Computed values

When BaMo3Se3 (#176) is calculated with r2SCAN, the mean on-site interatomic force constant (IFC) for Ba is 47 N/m, the mean on-site interatomic force constant (IFC) for Mo is 272 N/m and the mean on-site interatomic force constant (IFC) for Se is 100 N/m.
We ran r2SCAN on LiRhIn2 (Fm-3m) and found that its superconducting energy gap is 0.019 meV, its London penetration depth λL is 32 nm, its superconducting coherence length is 7800 nm, its Sommerfeld constant γ including the electron-phonon factor (1 + λ) is 4.5 mJ/(K² mol of formula units), its DOS at EF summed over both spin channels is 0.35 per eV per atom and its plasma frequency ωp is 7.1 eV.
When valence-band holes in BaGaGeH (#156) is calculated with r²SCAN + spin-orbit coupling (remark: The undoped crystal's own electrons and holes change the coefficient by 10 μV/K or more up to 10¹⁸ per cm³ at 600 K and up to 10¹⁹ at 900 K, and the second set's often at heavier doping and lower temperature too. Those values, of which some even have their sign reversed, hang on the gap, and on giving electrons and holes the same relaxation time. r2SCAN usually makes a gap too narrow. HSE06 gives these bands a gap of 0.81 eV), the Seebeck coefficient at room temperature and a carrier concentration of 1e+18 cm⁻³ is 400 uV/K, the Seebeck coefficient at room temperature and a carrier concentration of 1e+19 cm⁻³ is 224 uV/K, the Seebeck coefficient at room temperature and a carrier concentration of 1e+20 cm⁻³ is 99 uV/K and the Seebeck coefficient at room temperature and a carrier concentration of 1e+21 cm⁻³ is 44 uV/K.
When Fe(TeO3)F (#14) is calculated with r²SCAN+U, the maximum phonon wavenumber is 790 cm-1, the maximum ωLO(Γ) is 790 cm-1, the first moment of the normalized phonon density of states is 335 cm-1, the Debye temperature θD from the average phonon frequency is 643 K, the maximum phonon gap width Δω_max is 12 cm-1 and the phonon zero-point energy EZP is 62.4 meV atom⁻¹.
When CuInZrSe3 (#63) is calculated with r2SCAN, the mean vibrational wavenumber of the Cu sublattice is 126 cm-1, the mean vibrational wavenumber of the In sublattice is 42 cm-1, the mean vibrational wavenumber of the Zr sublattice is 136 cm-1 and the mean vibrational wavenumber of the Se sublattice is 141 cm-1.
When FeAl2SnO6 (#1) is calculated with r²SCAN+U and HSE06, the band center of the strongest IR absorption is 369 cm-1, the maximum IR mode intensity is 961 km/mol, the combined IR intensity of all vibrational modes is 7749 km/mol and the highest infrared-active longitudinal optical mode frequency is 778 cm-1.
When Sr2Zn2O2TeS (#156) is calculated with r2SCAN, the cv at 298 K is 0.362 J/g·K.
When AgMgGaSe3 (Cm) is calculated with r²SCAN+rVV10, the volume is 25 Å^3/atom.
We ran HSE06 + spin-orbit coupling on valence-band holes in BaCeO3 (#74) and found that its maximum power factor per unit relaxation time (PF/τ) for Seebeck magnitudes ≥ 100 μV/K at room temperature is 11 ×10¹⁰ W/(m K² s).
We ran r2SCAN on the nickel 2p core state in tetragonal BaNi2P4 (reference: NiAl, in space group 221) and found that its XPS binding energy referenced to EF is 852.84 eV, its XPS chemical shift is 0.04 eV, its initial-state contribution to the binding energy shift is 0.15 eV and its screening correction to the initial-state core-level shift is -0.10 eV.
When valence-band holes in PdGeS (#29) is calculated with r²SCAN + spin-orbit coupling (remark: The undoped crystal's own electrons and holes change the coefficient by 10 μV/K or more up to 10¹⁸ per cm³ at 300 K, up to 10¹⁹ at 600 K and up to 10²⁰ at 900 K, and the second set's often at heavier doping and lower temperature too. Those values, of which some even have their sign reversed, hang on the gap, and on giving electrons and holes the same relaxation time. r2SCAN usually makes a gap too narrow. HSE06 gives these bands a gap of 0.46 eV), the Seebeck coefficient at 900 K and a carrier concentration of 1e+18 cm⁻³ is -87 uV/K, the Seebeck coefficient at 900 K and a carrier concentration of 1e+19 cm⁻³ is -30 uV/K, the Seebeck coefficient at 900 K and a carrier concentration of 1e+20 cm⁻³ is 241 uV/K and the Seebeck coefficient at 900 K and a carrier concentration of 1e+21 cm⁻³ is 147 uV/K.
When valence-band holes in Ba3SiO (#74) is calculated with r²SCAN + spin-orbit coupling (remark: The undoped crystal's own electrons and holes change the coefficient by 10 μV/K or more up to 10¹⁸ per cm³ at 300 K, up to 10¹⁹ at 600 K and up to 10²⁰ at 900 K, and the second set's often at heavier doping and lower temperature too. Those values hang on the gap, and on giving electrons and holes the same relaxation time. r2SCAN usually makes a gap too narrow. HSE06 gives these bands a gap of 0.34 eV), the Seebeck coefficient at 900 K and a carrier concentration of 1e+18 cm⁻³ is 4 uV/K, the Seebeck coefficient at 900 K and a carrier concentration of 1e+19 cm⁻³ is 67 uV/K, the Seebeck coefficient at 900 K and a carrier concentration of 1e+20 cm⁻³ is 232 uV/K and the Seebeck coefficient at 900 K and a carrier concentration of 1e+21 cm⁻³ is 136 uV/K.
We ran HSE06 + spin-orbit coupling on Cu2MgGeSe4 (#121) and found that its undoped Seebeck coefficient α at 600 K (scattering rate ∝ DOS) is -954 uV/K and its undoped Seebeck coefficient α at 900 K (scattering rate ∝ DOS) is -630 uV/K.
When the oxygen 1s core state in Sr2Ti6O13 (#12) is calculated with r²SCAN+U, the binding energy below the valence band edge is 530.37 eV.
When Zr2Ga (#140) is calculated with r2SCAN, the sum of the 0 K compliance matrix elements S11 and S12 is 5.98 1/TPa, the s13(0 K) is -2.76 1/TPa and the s33(0 K) is 8.18 1/TPa.
We ran HSE06 + spin-orbit coupling on valence-band holes in MgMo2O7 (#4) (remark: The holes are so heavy that they may hop rather than move in bands, which the calculation assumes) and found that its Seebeck coefficient at room temperature and a carrier concentration of 1e+18 cm⁻³ is 824 uV/K, its Seebeck coefficient at room temperature and a carrier concentration of 1e+19 cm⁻³ is 625 uV/K, its Seebeck coefficient at room temperature and a carrier concentration of 1e+20 cm⁻³ is 426 uV/K and its Seebeck coefficient at room temperature and a carrier concentration of 1e+21 cm⁻³ is 224 uV/K.